First-principles data

Compound  Symmetry  Case  Method  Result
rhombohedral RuCu5Al  R3m, no. 160  -  PET-OMAD-S (machine-learned potential)  shear modulus (Hill average) 57.05 GPa; Young's modulus (Hill average) 153.2 GPa; elastic constant C11 253.6 GPa; elastic constant C12 137.8 GPa; elastic constant C13 100.3 GPa; elastic constant C33 274.1 GPa
tetragonal Ta2Si (ditantalum silicide)  I4/mmm, no. 139  -  PET-OMat-S (machine-learned potential)  shear modulus (Hill average) 79.64 GPa; Young's modulus (Hill average) 209.7 GPa; elastic constant C11 272.2 GPa; elastic constant C12 153.4 GPa; elastic constant C13 133.5 GPa; elastic constant C33 335.4 GPa
trigonal Sn6SSe4Te  P3m1, no. 156  -  PET-OMat-S (machine-learned potential)  shear modulus (Hill average) 11.84 GPa; Young's modulus (Hill average) 31.62 GPa; elastic constant C11 66.71 GPa; elastic constant C12 21.85 GPa; elastic constant C13 25.20 GPa; elastic constant C33 31.27 GPa
hexagonal BaLiBi  P6_3/mmc, no. 194  -  MACE-MPA-0 (machine-learned potential)  shear modulus (Hill average) 20.08 GPa; Young's modulus (Hill average) 48.07 GPa; elastic constant C11 58.15 GPa; elastic constant C12 9.60 GPa; elastic constant C13 16.94 GPa; elastic constant C33 36.99 GPa
orthorhombic Pd2CoNi4  Imm2, no. 44  -  EAM (force field)  shear modulus (Hill average) 55.72 GPa; Young's modulus (Hill average) 149.4 GPa; Poisson's ratio (Hill average) 0.341; longitudinal speed of sound in a polycrystal 4.848 km/s; transverse speed of sound in a polycrystal 2.382 km/s; elastic Debye temperature 345.6 K
orthorhombic NiPtSi2  Pmc2_1, no. 26  -  SevenNet-l3i5 (machine-learned potential)  shear modulus (Hill average) 50.04 GPa; Young's modulus (Hill average) 136.4 GPa; Poisson's ratio (Hill average) 0.363; longitudinal speed of sound in a polycrystal 4.972 km/s; transverse speed of sound in a polycrystal 2.306 km/s; elastic Debye temperature 323.4 K
orthorhombic NbMoB2  Amm2, no. 38  -  SevenNet-0 (machine-learned potential)  shear modulus (Hill average) 76.75 GPa; Young's modulus (Hill average) 210.4 GPa; Poisson's ratio (Hill average) 0.371; longitudinal speed of sound in a polycrystal 6.875 km/s; transverse speed of sound in a polycrystal 3.114 km/s; elastic Debye temperature 469.5 K
rhombohedral ordered Sn0.5Si1.5O3  R3, no. 146  with the lattice vectors of SnGe3O6  r2SCAN+rVV10  shear modulus (Hill average) 25.57 GPa; Young's modulus (Hill average) 61.37 GPa; elastic constant C11 173.0 GPa; elastic constant C12 63.48 GPa; elastic constant C13 -3.48 GPa